Relaxed structures from a DFT study of Ge on Si's site next to Hf on Si's site in SiO2 (P3221)

They can include metastable forms, forms that only their symmetry keeps from distorting, and reference structures, such as a clean host or a free molecule. Many lattices were held, and may come from another functional. Learned potentials proposed many of the starting structures, and made any amorphous part.

A supercell with the defect (1 Ge, 1 Hf, 96 O and 46 Si atoms, charge -1, net moment 1 μB), relaxed in HSE06:
144
Lattice="-12.2981 4.2602 0 -2.4596 -12.7805 0 7.3788 4.2602 10.8321" pbc="T T T"
Si -6.034 -10.55 0.017
Si -8.506 -6.317 0.025
Si -11.032 -1.974 0.003
Ge -13.462 -5.677 0.101
Si -8.537 2.111 0.136
O -11.782 -6.67 0.304
O -2.244 -5.971 0.533
O -4.586 -10.294 0.641
O -7.037 -6.012 0.608
O -4.636 -1.782 0.634
O -11.941 2.46 0.627
O -9.601 -1.724 0.695
O -7.036 2.31 0.683
O -4.625 -6.797 1.089
O -7.121 -2.484 1.139
O -2.145 -2.472 1.148
O -12.102 -2.437 1.12
O -4.549 1.685 1.183
O -9.368 -6.88 1.264
O -9.513 1.494 1.279
O -2.068 -10.853 1.375
Si -10.931 -6.722 1.667
Si -1.284 -6.477 1.729
Si -3.585 -10.703 1.843
Si -6.052 -6.527 1.782
Si -8.567 -2.257 1.81
Si -3.605 -2.24 1.789
Si -10.969 1.933 1.819
Si -6.002 1.891 1.833
O -1.799 -7.826 2.44
O -9.084 -3.652 2.414
O -6.58 -7.891 2.459
O 0.699 -3.656 2.459
O -4.122 -3.601 2.47
O -6.514 0.521 2.502
O -1.659 0.676 2.452
O -11.365 -7.973 2.582
O -11.032 -5.394 2.625
O -5.959 -5.395 2.93
O -1.227 -5.353 2.892
O 1.427 -1.166 2.936
O -3.517 -1.109 2.933
O -3.694 -9.58 3.016
O -8.464 -1.166 2.993
O -5.93 3.036 2.961
Si -10.105 -4.358 3.446
Si -7.491 -8.577 3.602
Si -2.684 -8.484 3.621
Si -0.233 -4.303 3.594
Si -5.066 -4.24 3.609
Si -7.524 -0.028 3.63
Si -2.569 0.015 3.593
Si -9.962 4.227 3.636
O -11.034 -3.249 4.165
O -8.452 1.14 4.235
O -8.489 -7.509 4.259
O -3.583 -7.365 4.348
O -1.111 -3.161 4.302
O -6.033 -3.125 4.261
O -3.527 1.091 4.309
O 1.39 1.114 4.255
O -9.214 -5.048 4.601
O -1.694 -9.156 4.712
O 0.714 -5.008 4.692
O -1.582 -0.616 4.703
O -4.133 -4.844 4.774
O -6.619 -0.62 4.818
O -4.092 3.599 4.767
O -9.107 3.602 4.852
Si 1.253 -6.386 5.327
Si -8.599 -6.331 5.345
Si -6.078 -2.003 5.429
Si -1.098 -1.98 5.398
Si -8.537 2.221 5.432
Si 1.291 2.259 5.384
Si -3.66 -6.214 5.473
Si -3.618 2.223 5.452
O -9.571 -1.902 5.934
O -7.15 -6.009 5.97
O -4.596 -1.754 6.002
O 0.373 -1.785 6.019
O -2.196 -5.991 6.106
O -7.081 2.469 6.063
O -2.182 2.459 6.134
O 2.734 2.526 6.055
O 0.26 -6.838 6.519
O -7.116 5.988 6.543
O -4.698 -6.646 6.623
O 2.775 -2.571 6.589
O -7.092 -2.455 6.596
O -2.094 -2.368 6.59
O -4.645 1.732 6.597
O 0.293 1.767 6.554
Si -6.193 -6.451 7.21
Si -1.16 -6.535 7.215
Si 1.332 -2.258 7.231
Si -8.575 -2.197 7.182
Si -3.577 -2.189 7.18
Si -6.099 1.977 7.247
Si 3.748 2.023 7.208
Si -1.134 1.984 7.261
O -4.027 -3.563 7.847
O -4.205 4.889 7.786
O -1.699 -7.901 7.87
O 3.267 -7.828 7.888
O 0.794 -3.62 7.895
O -6.646 0.63 7.933
O 3.221 0.666 7.891
O -1.591 0.609 7.956
O 3.622 -5.209 8.199
O 1.359 -1.088 8.344
O -3.569 -1.035 8.311
O -6.252 -5.362 8.378
O -1.02 -5.433 8.377
O -6.026 3.122 8.38
O -1.062 3.107 8.412
O 3.882 3.15 8.351
Si 2.357 -8.504 9.024
Si -0.119 -4.284 9.043
Si 4.472 -4.068 8.972
Si 2.245 0.069 9.028
Si -5.079 4.268 8.987
Si -0.156 4.271 9.048
Si -2.598 -0.005 9.06
Hf -5.237 -3.963 9.3
O 3.565 -2.756 9.342
O -6.431 -2.477 9.53
O 1.284 1.226 9.609
O 1.392 -7.402 9.684
O -1.075 -3.162 9.684
O -3.523 1.139 9.712
O -6.009 5.387 9.674
O -1.122 5.376 9.692
O -4.111 3.654 10.125
O 0.796 -4.911 10.215
O -1.74 -0.703 10.234
O 5.759 3.636 10.169
O 0.792 3.696 10.222
O 3.099 -0.461 10.293
O 4.97 -4.431 10.439
O -4.206 -5.005 10.57
Si 3.663 -1.916 10.732
Si 1.277 2.287 10.828
Si 6.261 2.254 10.824
